NiO [R-3m], +1.5% uniaxial strain along [1-100], other dimensions held by HSE06 hybrid DFT (remark: doubtful) → hole mass (harmonic mean over directions) 0.895 m_e; vs measured: unstrained NiO (rocksalt, Fm-3m): hole mass = 6 m_e
Mn<sub>2</sub>SiSe<sub>4</sub> [I-42m] by DFT (PBEsol) (remark: doubtful) → hole mass (harmonic mean over directions) 1.814 m_e